r2SCAN run on TaTi₂YO₈ (I-4m2, No. 119) finished: lowest optical phonon at the zone centre (negative if imaginary) = 105.3 cm⁻¹, mean electronic relative permittivity = 4.797, long-wavelength refractive index (mean over directions) = 2.190, birefringence (extraordinary less ordinary index) = 0.206